Calculated properties

DFT-r2SCAN gives LuO(OH) in I4/m a ⟨γ⟩_Wulff of 0.46 J/m^2, an area fraction of the dominant facet family in the Wulff shape of 79 %, a flatness of the equilibrium crystal habit of 1, an elongation of the crystal's equilibrium form of 2.71, an equilibrium crystal shape (ECS) sphericity Ψ of 0.78 and a formation energy at a particle size of 5 nm of -2.705 eV per atom. DFT-HSE06 gives a neutral O monovacancy (V_O) in M'-type yttrium orthotantalate (oxygen chemical potential at its upper limit) a defect formation enthalpy ΔH_f of 6.06 eV. DFT-r2SCAN predicts that Co2H in Pbcn, No. 60 has a volume per atom of 7.7 A^3/atom. DFT-HSE06 predicts that orthorhombic antiperovskite Ca3GeO in Pnma, No. 62 has a total magnetic moment per atom of 0.00 μ_B/atom.